Simulation summary

- gas-phase DI channel e⁻ + AsOI2 → 2e⁻ + AsI2⁺ + O: ωB97M-V//ωB97X-D3(BJ) (remark: not checked against measurements) thermochemical threshold energy at 0 K 11.48 eV